Calculations on Li2PbHfF8 (space group I-4, no. 82) (gap: HSE06, wavelength: 589, thickness: 500) with r2SCAN with spin-orbit coupling, by independent particles and with the shift to HSE06's gap, where absorption reaches 1 per μm (remark: by direct transitions alone, 0.05 eV above the indirect gap) yield a photon energy at which absorption reaches 1 per μm with spin-orbit coupling of 6.63 eV.
Calculations on V8O (space group P42/mnm, no. 136) with Meep, on r2SCAN yield a wire-grid extinction ratio at 193 nm of 11.4 dB and a wire-grid transmittance at 193 nm of 30 %.
With r²SCAN, we obtain for Ti3InH (space group Pm-3m) a largest atomic moment of 0.45 μB, a magnetisation of 0.00 T, a size of the spin polarisation at Fermi level of 0.00 % and a lead of parallel spins over the best other order of -6 meV per magnetic atom.
With r²SCAN, we obtain for α-ThSi2-type LaGe2 (space group I41/amd) a volume of 24.1 Å³ per atom.